- rhombohedral ordered Ga<sub>0.75</sub>Al<sub>0.25</sub>N (R3m), +1.6% strain along the [11-20] axis, no transverse cell relaxation: GFN1-xTB (tight binding) lowest zone-center optical phonon frequency (negative if imaginary) 74.13 cm⁻¹
- cubic GaAgPdHf (F-43m): r2SCAN meta-GGA heat of formation -0.40 eV per atom
- tetragonal V<sub>2</sub>Se (P4/nmm): HSE06+D3(BJ) atomic volume 14.1 Å3/atom
- RuCu3 (Pmmm), on the lattice of RuIr3: r2SCAN meta-GGA mean distance to the closest neighbouring atom 2.684 Å, ⟨d<sub>NN</sub>⟩ (Cu site, 12-fold coordination) 2.709 Å
- monoclinic ZnCaP (C2/m), +1% axial strain in the [010] direction: HSE12s calculated lowest direct band-gap energy E<sub>dir</sub> 1.223 eV, ΔE vs. the undeformed cell 0.565 meV per atom, applied uniaxial stress (σ > 0 for tension) 0.815 GPa
- trigonal In<sub>3</sub>Pd<sub>2</sub> (P-3m1), (0001) biaxial strain, ε = -2.4%: GGA-PBEsol (remark: doubtful: the k-mesh, or the interpolation on it, may be too coarse; without LO-TO splitting) highest optical phonon frequency at Γ 196 cm⁻¹
- tetragonal In<sub>3</sub>AuBa (I4mm): GGA-PBEsol atomic volume 27.0 Å3/atom
- rhombohedral Y<sub>2</sub>OH<sub>4</sub> (R-3m): WC hole effective mass m<sub>h</sub>* harmonically averaged over directions 0.096 mₑ